HSE06 on r²SCAN geometries run on amorphous-phase InGaZnO₄, Zn atom (bonded to 5 O; 2.69 Å from the defect) at interstitial H (charge +1; as a hydroxyl; nearest metals Ga at 2.4 Å, Zn at 2.5 Å, Zn at 2.7 Å, Zn at 2.8 Å and Ga at 3.0 Å) (remark: such values missed their lab check; a learned potential made the glass) finished: quadrupole coupling C_Q of ⁶⁷Zn = -17.5 MHz